- InGa<sub>3</sub>Se<sub>3</sub>S (R3m), Cd substitutional on Ga (next to 1 Ga and 3 S), 1/12 substitution: r²SCAN+D3(BJ) lattice constant a 3.811 Å, lattice constant c 47.78 Å, mean distance from the doped site to its 4 nearest neighbours 2.536 Å, change in volume per atom 0.334 %
- IrRh (Pmmn): r2SCAN lattice constant a 2.699 Å, lattice constant b 3.823 Å, lattice constant c 5.406 Å, density 17.57 g/cm³, mean distance to the nearest neighbour 2.691 Å, shortest distance between two atoms 2.691 Å
- EuCu<sub>2</sub>Ga<sub>2</sub> (P4/nmm): PBEsol (remark: doubtful: the k-mesh, or the interpolation on it, may be too coarse) lattice constant a 4.176 Å, lattice constant c 9.957 Å
- La-Al-Bi compound La6AlBi (P4/mmm, #123): r2SCAN lattice constant a 5.017 Å, lattice constant c 10.14 Å